Computed values

Compound, Theory, Distance to the nearest H atom (at the easiest hop's saddle) [Å], Height above the clean surface's outermost atom (at the easiest hop's saddle) [Å], Bader charge (at the easiest hop's saddle) [e], Magnitude of its Hirshfeld spin moment (at the easiest hop's saddle) [μB]
single Cu adatom on Si(100)-(2×1):H (1 H per Si dimer atom), r2SCAN+rVV10, 1.83, -0.63, 0.01, 0.44
lone Co adatom on the Ru(0001)-(1×1)-H surface with H at the fcc sites, r2SCAN+rVV10, 1.64, 0.98, 0.50, 2.08